We ran PBEsol ΔSCF on r²SCAN+rVV10 geometries on a surface Si atom (bonded to 3 Si, and to Zr of the adsorbate; 0.2 Å below the adsorbate-free surface's top heavy atom; one of 2 alike) beside intact adsorbed ZrCl4 on adsorbate-free Si(100) with buckled Si-Si dimers in a p(2×2) arrangement (surface coverage 0.85 nm⁻²) (remark: its lab check passed, but had no case like this; partly dissociated, with a bond stretched by over 18%; at best metastable, as a reacted form is lower) and found that its core-level Si 2p3/2 binding energy (from the vacuum level of the adsorbate-free surface, calibrated to one measured line) is 103.71 eV and its core-level Si 2p3/2 binding-energy shift (relative to the substrate's own line) is -0.63 eV. We ran PBEsol ΔSCF on r²SCAN+rVV10 geometries on a Si atom (in C3H9Si; bonded to 3 C, and to N of the surface) of the adsorbed product of the step N-H* + SiMe3(NMe2) → N-SiMe3* + HNMe2 on α-cristobalite SiO2(101) with 4.9 NH2 per nm² (coverage 0.61 per nm²) (remark: its lab check passed, but had no case like this; one of several forms of this termination; the surface is metastable, as it has a lower form; the product may have lower forms) and found that its core-level Si 2p3/2 binding energy (from the vacuum level of the adsorbate-free surface, calibrated to one measured line) is 104.94 eV and its core-level Si 2p3/2 binding-energy shift (relative to the substrate's own line) is -1.86 eV.